Computed values

ordered W0.75Mo0.25S1.5Se0.5 (P3m1, No. 156) was studied in rVV10, where its elastic constant C33 equals 57.02 GPa, its elastic constant C44 equals 14.10 GPa and its ν (Hill average) equals 0.235.
Within PBEsol, KLaF4 (P4/mmm, No. 123) is found to have an elastic constant C33 of 77.57 GPa, an elastic constant C44 of 21.58 GPa, a ν (Hill average) of 0.286, a longitudinal sound speed in the polycrystalline material of 4.797 km/s, a polycrystalline transverse sound velocity of 2.625 km/s and a θ_D from the mean sound velocity of 340.1 K.
CaCsP (P4/nmm, No. 129) was studied in r2SCAN, where its elastic constant C33 equals 36.11 GPa, its elastic constant C44 equals 7.48 GPa, its ν (Hill average) equals 0.275, its longitudinal sound speed in the polycrystalline material equals 3.565 km/s, its polycrystalline transverse sound velocity equals 1.987 km/s and its θ_D from the mean sound velocity equals 201.3 K.
Sr4ZnCdSn4O2S12 (P-4) was studied in HSE06, where its elastic constant C33 equals 75.54 GPa, its elastic constant C44 equals 15.81 GPa, its ν (Hill average) equals 0.296, its longitudinal sound speed in the polycrystalline material equals 4.169 km/s, its polycrystalline transverse sound velocity equals 2.243 km/s and its θ_D from the mean sound velocity equals 252.7 K.
La3AuN3 (P4/mmm) was studied in r2SCAN, where its elastic constant C33 equals 286.1 GPa, its elastic constant C44 equals 56.49 GPa, its ν (Hill average) equals 0.279, its longitudinal sound speed in the polycrystalline material equals 5.030 km/s, its polycrystalline transverse sound velocity equals 2.787 km/s and its θ_D from the mean sound velocity equals 349.7 K.
Within PBEsol, AlNaMg2Se4 (I-42m, No. 121) is found to have an elastic constant C33 of 35.12 GPa, an elastic constant C44 of 20.59 GPa, a ν (Hill average) of 0.366, a longitudinal sound speed in the polycrystalline material of 4.050 km/s, a polycrystalline transverse sound velocity of 1.859 km/s and a θ_D from the mean sound velocity of 210.1 K.
Within r2SCAN, Nb4Ta3 (I4/mmm, No. 139) is found to have an elastic constant C33 of 266.9 GPa, an elastic constant C44 of 40.40 GPa, a ν (Hill average) of 0.382, a longitudinal sound speed in the polycrystalline material of 4.569 km/s, a polycrystalline transverse sound velocity of 1.996 km/s and a θ_D from the mean sound velocity of 255.9 K.
AgNa2LiO2 (I4/mmm, No. 139) was studied in PBEsol, where its elastic constant C33 equals 254.7 GPa, its elastic constant C44 equals 16.20 GPa, its ν (Hill average) equals 0.254, its longitudinal sound speed in the polycrystalline material equals 4.974 km/s, its polycrystalline transverse sound velocity equals 2.856 km/s and its θ_D from the mean sound velocity equals 385.7 K.
Within r2SCAN, Pb2In4RhLa2 (I4/mmm, No. 139) is found to have an elastic constant C33 of 125.4 GPa, an elastic constant C44 of 21.84 GPa, a ν (Hill average) of 0.286, a longitudinal sound speed in the polycrystalline material of 3.528 km/s, a polycrystalline transverse sound velocity of 1.933 km/s and a θ_D from the mean sound velocity of 213.8 K.
Within r2SCAN, MoTa8 (I4/mmm, No. 139) is found to have an elastic constant C33 of 314.4 GPa, an elastic constant C44 of 66.80 GPa, a ν (Hill average) of 0.348, a longitudinal sound speed in the polycrystalline material of 4.346 km/s, a polycrystalline transverse sound velocity of 2.100 km/s and a θ_D from the mean sound velocity of 269.5 K.
Within vdW-DF, CaH2S2 (P-3m1, No. 164) (constrained to the SrH2S2 lattice) is found to have an elastic constant C33 of 15.41 GPa, an elastic constant C44 of 7.46 GPa and a ν (Hill average) of 0.230.
ordered NaBr0.5I0.5 (P4/mmm, No. 123) was studied in PBEsol+D3, where its elastic constant C33 equals 52.07 GPa, its elastic constant C44 equals 7.97 GPa, its ν (Hill average) equals 0.275, its longitudinal sound speed in the polycrystalline material equals 3.262 km/s, its polycrystalline transverse sound velocity equals 1.816 km/s and its θ_D from the mean sound velocity equals 197.4 K.
Within r2SCAN, Al7Ni3Pt2Ir2 (P4/mmm, No. 123) is found to have an elastic constant C33 of 236.1 GPa, an elastic constant C44 of 116.0 GPa, a ν (Hill average) of 0.324, a longitudinal sound speed in the polycrystalline material of 5.489 km/s, a polycrystalline transverse sound velocity of 2.798 km/s and a θ_D from the mean sound velocity of 396.9 K.
Within HSE06, AgCs2SiBr5Cl (I4mm, No. 107) (remark: doubtful: this method may have relaxed the cell to another structure than the given one) is found to have an elastic constant C33 of 9.63 GPa and an elastic constant C44 of 7.62 GPa.
Hf2N2Se (P6_3/mmc, No. 194) was studied in r2SCAN, where its elastic constant C33 equals 283.3 GPa, its elastic constant C44 equals 81.99 GPa, its ν (Hill average) equals 0.301, its longitudinal sound speed in the polycrystalline material equals 5.185 km/s, its polycrystalline transverse sound velocity equals 2.765 km/s and its θ_D from the mean sound velocity equals 374.5 K.
CoTaSc (P4/nbm, No. 125) was studied in PBEsol, where its elastic constant C33 equals 211.8 GPa, its elastic constant C44 equals 16.40 GPa, its ν (Hill average) equals 0.416, its longitudinal sound speed in the polycrystalline material equals 4.262 km/s, its polycrystalline transverse sound velocity equals 1.616 km/s and its θ_D from the mean sound velocity equals 215.6 K.